Crystal; System; Method; Remark; Mean electronic dielectric constant
Hf₀.₅Zr₀.₅O₂:(Gd,F) in the polar Pca2₁ phase, 6.25% cation-site Gd and 3.12% anion-site F; stress-free, one quasi-random Hf15Zr15Gd2O62F2 cell; r2SCAN+rVV10; not checked against measurements; 4.79
charge-compensated Sr-doped tetragonal Hf₀.₅Zr₀.₅O₂ (P42/nmc) with Sr on 6.25% of cation sites and vacancies on 3.12% of O sites; stress-free, one quasi-random Hf15Zr15Sr2O62 cell; r2SCAN; "not checked against measurements; the tetragonal cell is distorted, and is tetragonal only on average"; 4.77
HfO₂ with the monoclinic P21/c structure and dual cation substitution by Y (12.5%) and Ta (12.5%); stress-free, one quasi-random Hf24Y4Ta4O64 cell; PBEsol; not checked against measurements; 5.02
Sc-doped monoclinic Hf₀.₇₅Zr₀.₂₅O₂ (P21/c) with Sc on 6.25% of cation sites and charge-compensating vacancies on 1.56% of O sites; stress-free, one quasi-random Hf23Zr7Sc2O63 cell; PBEsol; not checked against measurements; 4.99
polar o-HfO₂ with 3.12% of the cations replaced by Sr and 1.56% of the O sites left vacant as compensation; stress-free, one quasi-random Hf31SrO63 cell; LDA; not checked against measurements; 5.10
polar orthorhombic (Pca21) ZrO2 with Sr on 6.25% of the cation sites and compensating vacancies on 3.12% of the O sites, with the dopants filling adjacent cation planes in turn, normal to the polar phase's c axis; stress-free, Zr30Sr2O62 cell; r2SCAN+rVV10; not checked against measurements; 4.92
polar o-Hf₀.₅Zr₀.₅O₂ with 18.8% of the cations replaced by Sb and 4.69% of the O sites left vacant as compensation; stress-free, one quasi-random Hf13Zr13Sb6O61 cell; r2SCAN; not checked against measurements; 5.12
charge-compensated In-doped tetragonal ZrO₂ (P42/nmc) with In on 6.25% of cation sites and vacancies on 1.56% of O sites; clamped to the polar phase's (111) plane at -2% biaxial strain, in its own lowest orientation, one quasi-random Zr30In2O63 cell; r2SCAN; "not checked against measurements; the tetragonal cell is distorted, and is tetragonal only on average"; 4.98
HfO₂ in the tetragonal P42/nmc phase with 18.8% silicon substitution on the cation sublattice; stress-free, one quasi-random Hf26Si6O64 cell; LDA; "not checked against measurements; the tetragonal cell is distorted, and is tetragonal only on average"; 4.87
Ga-doped monoclinic ZrO₂ (P21/c) with Ga on 6.25% of cation sites and charge-compensating vacancies on 1.56% of O sites; clamped to the polar phase's (111) plane at +2% biaxial strain, in its own lowest orientation, one quasi-random Zr30Ga2O63 cell; r2SCAN+rVV10; not checked against measurements; 4.97
tetragonal (P42/nmc) Hf0.5Zr0.5O2 with Al on 12.5% of the cation sites, Ce on 6.25% of the cation sites and compensating vacancies on 3.12% of the O sites; stress-free, one quasi-random Hf13Zr13Al4Ce2O62 cell; PBEsol; "not checked against measurements; the tetragonal cell is distorted, and is tetragonal only on average"; 5.21
tetragonal (P42/nmc) ZrO2 with La on 6.25% of the cation sites and compensating vacancies on 1.56% of the O sites, with the dopants filling adjacent cation planes in turn, normal to the polar phase's b axis; stress-free, Zr30La2O63 cell; HSE06; "not checked against measurements; the tetragonal cell is distorted, and is tetragonal only on average"; 4.68
HfO₂ in the tetragonal P42/nmc phase with 6.25% cerium substitution on the cation sublattice; clamped to the polar phase's (001) plane at -1% biaxial strain, in its own lowest orientation, one quasi-random Hf30Ce2O64 cell; r2SCAN+rVV10; not checked against measurements; 4.92
monoclinic (P21/c) ZrO2 with Ge on 12.5% of the cation sites, with the dopants filling adjacent cation planes in turn, normal to the polar phase's a axis; stress-free, Zr28Ge4O64 cell; PBEsol; not checked against measurements; 5.28
monoclinic (P21/c) ZrO2 with Gd on 12.5% of the cation sites, Ti on 6.25% of the cation sites and compensating vacancies on 3.12% of the O sites; stress-free, one quasi-random Zr26Gd4Ti2O62 cell; r2SCAN+rVV10; not checked against measurements; 4.83
Hf₀.₅Zr₀.₅O₂ (Pca2₁) doped with Ti at 25% of the cation sublattice; stress-free, one quasi-random Hf12Zr12Ti8O64 cell; LDA; not checked against measurements; 5.95